First-principles data

Al3As2Sb (#156), biaxial ε_∥ = +1%, (10-10) plane by DFT (r2SCAN) => mean electron effective mass 0.34 electron masses
ordered ScAl0.5Ga0.5O3 (#8), biaxial ε_∥ = -1.2%, (010) plane by DFT-PBE => energy relative to the unstrained cell 3.882 meV/atom, mean in-plane stress, positive in tension -4.293 GPa